Computed values

Within r²SCAN, Ba2Mg5Pb3 (Ibam) is found to have a crystal density of 5.50 g cm⁻³, a signed distance to the hull of all other phases (positive above) of 39 meV atom⁻¹, a cohesive energy E_c of 2.52 eV per atom and a N(E_F) of 0.25 per eV per atom. Ni6ZnGa8 (R-3) was studied in r²SCAN, where its crystal density equals 7.96 g cm⁻³, its signed distance to the hull of all other phases (positive above) equals 1 meV atom⁻¹, its cohesive energy E_c equals 3.86 eV per atom and its N(E_F) equals 0.27 per eV per atom. InPbO2 (#166) was studied in LDA, where its crystal density equals 9.15 g cm⁻³, its signed distance to the hull of all other phases (positive above) equals 67 meV atom⁻¹ and its N(E_F) equals 0.11 per eV per atom. Cs24Cr7O28Se (#1) was studied in HSE, where its crystal density equals 4.65 g cm⁻³ and its signed distance to the hull of all other phases (positive above) equals 59 meV atom⁻¹. Within PBE0, Zr7V(P2O7)8 (P-1) is found to have a crystal density of 2.95 g cm⁻³ and a signed distance to the hull of all other phases (positive above) of 12 meV atom⁻¹. Within r2SCANh, PbTb2Te (#141) is found to have a crystal density of 8.91 g cm⁻³ and a signed distance to the hull of all other phases (positive above) of -33 meV atom⁻¹. Zn3Cu2Ca (#191) was studied in r²SCAN, where its crystal density equals 6.26 g cm⁻³, its signed distance to the hull of all other phases (positive above) equals -11 meV atom⁻¹, its cohesive energy E_c equals 2.62 eV per atom and its N(E_F) equals 0.39 per eV per atom. Ta2MnZn2O8 (#15) was studied in r2SCAN+U, where its crystal density equals 7.48 g cm⁻³ and its signed distance to the hull of all other phases (positive above) equals 8 meV atom⁻¹. CuZr4Si (#124) was studied in r²SCAN, where its crystal density equals 6.55 g cm⁻³, its signed distance to the hull of all other phases (positive above) equals 38 meV atom⁻¹, its cohesive energy E_c equals 5.66 eV per atom and its N(E_F) equals 1.00 per eV per atom. Within r2SCAN+rVV10, CuAg2AsS4 (#82) is found to have a crystal density of 4.85 g cm⁻³, a signed distance to the hull of all other phases (positive above) of 22 meV atom⁻¹ and a cohesive energy E_c of 3.40 eV per atom. Within r²SCAN, CuAg2AsO4 (#1) is found to have a crystal density of 6.44 g cm⁻³, a signed distance to the hull of all other phases (positive above) of 70 meV atom⁻¹ and a cohesive energy E_c of 3.72 eV per atom. Within r²SCAN, Ni8Co4Fe (#12) is found to have a crystal density of 9.11 g cm⁻³, a signed distance to the hull of all other phases (positive above) of 35 meV atom⁻¹, a cohesive energy E_c of 4.70 eV per atom and a N(E_F) of 0.82 per eV per atom. trirutile-type magnesium bismuthate was studied in r2SCAN+rVV10, where its crystal density equals 7.88 g cm⁻³ and its cohesive energy E_c equals 4.12 eV per atom. Within r2SCAN+rVV10, InZn2AgPo4 (#121) is found to have a crystal density of 7.31 g cm⁻³ and a cohesive energy E_c of 2.57 eV per atom. In the lab, Ba2Ge2Se5 (orthorhombic) shows a density of 5.113 g/cm³ (calculated from X-ray cell). Ba2Ge2Se5 (Pnma) was studied in r2SCAN+rVV10, where its crystal density equals 5.11 g cm⁻³, its signed distance to the hull of all other phases (positive above) equals -10 meV atom⁻¹ and its cohesive energy E_c equals 4.21 eV per atom. Sn4AuNi2 (#166) was studied in r²SCAN, where its crystal density equals 9.51 g cm⁻³, its signed distance to the hull of all other phases (positive above) equals -8 meV atom⁻¹, its cohesive energy E_c equals 3.86 eV per atom and its N(E_F) equals 0.36 per eV per atom.